DFT results

Task: estimate the r2SCAN meta-GGA result for rhombohedral WRu3Si4 in R3.
Answer: lowest optical phonon at the zone centre (negative if imaginary) 139.8 cm⁻¹

Q: What does GGA-PBEsol give for Si5C3Ge2 in I-4m2?
A: The lowest optical phonon at the zone centre (negative if imaginary) is 68.37 cm⁻¹.

Task: estimate the PET-OMAD-S (machine-learned potential) result for orthorhombic Ti3Mn in Immm (at 4.5 GPa).
Answer: lowest optical phonon at the zone centre (negative if imaginary) 165.1 cm⁻¹

Q: What does rVV10 give for monoclinic CuC4N2H4Cl2 in C2/m?
A: The lowest optical phonon at the zone centre (negative if imaginary) is 91.61 cm⁻¹.

Q: What does HSE06 hybrid DFT give for tetragonal Zr2RhHg in P4/mmm (remark: doubtful: it relaxed to a cell whose proportions differ from the given one's by over 8%)?
A: The lowest optical phonon at the zone centre (negative if imaginary) is 36.74 cm⁻¹.

Q: What does r2SCAN meta-GGA give for orthorhombic Ca2SnSe2S in Imm2 (under biaxial strain of +0.75% in the (001) plane)?
A: The lowest optical phonon at the zone centre (negative if imaginary) is -32.03 cm⁻¹, the mean electronic relative permittivity is 8.797 and the long-wavelength refractive index (mean over directions) is 2.966.

Q: What does EAM (force field) give for tetragonal Ti4TaCo3 in P4/mmm (+1.6% strain applied along the [110] axis) (remark: doubtful)?
A: The lowest optical phonon at the zone centre (negative if imaginary) is 77.41 cm⁻¹.

Task: estimate the PET-OMat-S (machine-learned potential) result for beta1-Cu3Al in Fm-3m (+2% biaxial strain in the (111) plane, other dimensions held).
Answer: lowest optical phonon at the zone centre (negative if imaginary) 134.9 cm⁻¹